{"compound": "rhombohedral Ga3B2P5", "space_group": "R3m", "system": "point defect Si(Ga) (site 3 of 3), substitution level 1/9", "method": "HSE06 hybrid DFT", "theoretical max. energy gap near E_F [eV]": 0.973, "theoretical HOMO-LUMO energy gap ΔE_HL [eV]": 0.000}
{"compound": "tetragonal Ti4MoWCr6", "space_group": "I4/mmm", "method": "vdW-DF-cx", "density of states within about 0.4 eV of the Fermi energy [states/eV per atom]": 1.327}